DFT results

| crystal | space group | system | functional | remark | summed spin population Σρ(Mn) [electrons] | summed spin population Σρ(O) [electrons] | summed spin population Σρ(Ti) [electrons] |
|---|---|---|---|---|---|---|---|
| rutile TiO2 | P42/mnm | Mn on Ti's site, charge +1, spin 2, about C1 symmetry | HSE06 hybrid DFT | a lower, rearranged state exists | 2.86 | 1.15 | -0.01 |